With r2SCAN+rVV10, we obtain for a surface N atom (bonded to 2 H, N and Al; donating an H bond to N; 0.2 Å below the adsorbate-free surface's top heavy atom; one of 2 alike) beside reacted ClF3 (split into ClF2 (with no bond to the surface) and F (on H)) on AlN(0001) with 0.75 ML NH2 and 0.25 ML NH3 together capping every top Al atom (surface concentration Γ = 1.00 nm⁻²) (remark: the slab has an unscreened polarization field; other products may be lower) a shortest N–H bond length of 1.01 angstrom, a longest N–H bond of 1.23 angstrom, a length of the N–N bond of 1.49 angstrom, an internuclear distance of the nitrogen-aluminum bond of 1.95 angstrom and a d(H···N) of the donated H-bond of 2.12 angstrom.

With r2SCAN+rVV10, we obtain for a surface N atom (bonded to 3 H and Si; donating an H bond to Br, donating 2 H bonds to N; level with the adsorbate-free surface's top heavy atom) beside reacted HBr (split into Br (with no bond to the surface) and H (on N)) on β-Si3N4(10-10) with 4.5 NH2 and 4.5 NH per nm² (coverage 0.76 per nm²) (remark: other products may be lower) a shortest N–H bond length of 1.03 angstrom, a longest N–H bond of 1.05 angstrom, an internuclear distance of the nitrogen-silicon bond of 1.83 angstrom, a shortest H···N distance as hydrogen-bond donor of 1.89 angstrom and a d(H···Br) of the donated H-bond of 2.27 angstrom.